Simulation summary

Al1 N3 Sc1 Y1 (Pmmm) by DFT-LDA (remark: doubtful: it includes the strain energy of another functional's geometry) → energy of mixing from YSc2N3 and YAl2N3 in the Pmmm structure 16.10 meV/atom